Calculated properties

Al4PAs2Sb [P-42m]; r2SCAN meta-GGA; lowest zone-center optical phonon frequency (negative if imaginary): 92.93 1/cm; mean κ$_{lat}$ (T = 300 K): 46.78 W m-1 K-1; lattice thermal conductivity perpendicular to the c axis at room temperature: 45.74 W m-1 K-1; lattice contribution to the c-axis thermal conductivity at room temperature: 48.88 W m-1 K-1; Tr(κ$_L$)/3 at room temperature with zero isotopic mass variance: 47.98 W m-1 K-1
Ge$_2$HfO$_8$Si [#65]; DFT (PBEsol); compression modulus: 233 GPa
Ac4N2Se2O [Cm]; DFT (PBEsol); θ$_D$ from elastic constants: 189.6 K
CdZnSi2As4 [I-4]; TPSS; calculated electronic band gap: 1.0 eV
NaPoTeTi [#166]; r2SCAN+SOC; total magnetic moment per atom: 0.3 μ_B/atom
HfTiMo2Si4 [Pm]; PET-MAD-S 1.6 (machine-learned potential) (remark: doubtful: it relaxed to a cell whose proportions differ from the given one's by over 8%); formation enthalpy: -0.5 eV per atom
B$_6$Sc$_2$Ti [#191]; PET-OMAD-S (machine-learned potential); volume per atom: 9 Å^3/atom
AuCsSe [#63]; r2SCANh; calculated electronic band gap: 2.6 eV
VSi2 [Fddd], -0.5% biaxial strain in the (100) plane; r2SCAN meta-GGA; unit-cell parameter a: 4.515 Å; lattice constant b: 7.920 Å; lattice constant c: 8.323 Å; mass per unit volume: 4.781 g/cc; avg. NN distance r$_{NN}$: 2.446 Å; shortest center-to-vertex distance in the V coordination polyhedron: 2.470 Å; vs lab value: unstrained VSi2 (hexagonal, P6222): density 4.5 g/cm³
As$_3$Ga$_2$In$_2$Sb [#156], P = 0.5 GPa; DFT (PBEsol); volume per atom: 27 Å^3/atom
Cl$_3$H$_2$ [#43]; DFT-LDA; calculated electronic band gap: 0.0 eV
AuC$_2$SnW$_4$ [#187]; r2SCAN meta-GGA; DOS near E$_F$ (about ±0.2 eV): 0.705 states/eV per atom
Pb$_2$S$_3$Zn [#63], using the Pb$_2$CdS$_3$ cell parameters; DFT (PBEsol); calculated minimum direct band gap: 1.018 eV
BrCa$_3$Cl$_5$ [#38]; HSE06+BSE; binding energy of the lowest zero-momentum exciton: 0.915 eV; refractive index n at 589 nm with electron-hole interaction: 1.986
gamma-magnesium orthosilicate, (001) plane strained biaxially by -2.4%; r2SCAN meta-GGA; calculated electronic band gap: 6.2 eV; vs lab value: unstrained Mg2SiO4 (forsterite, Pnma): optical gap 7.5 eV (single crystal, onset of absorption, possibly excitonic, band gap may be higher, optical transmission)
VWS4 [Amm2], on the lattice of NbWS4; HSE06+D3(BJ) (remark: doubtful); calculated electronic band gap: 0.0 eV